Simulation summary

crystal, system, theory, remark, "N substitution energy, HF and NH3 consumed and H2O produced [eV per N]"
"free-standing Hf0.5Zr0.5O2 slab (parent phase: monoclinic P21/c, orientation: (001), cation layers: 6)", "Hf and Zr in alternate planes, 2×1 cell, bare, doped with 1 N for O and 1 F for O per 53 Å² cell, dopants in the middle layers", one-shot HSE06 on r2SCAN+rVV10 orbitals and geometries, not checked against measurements, 1.759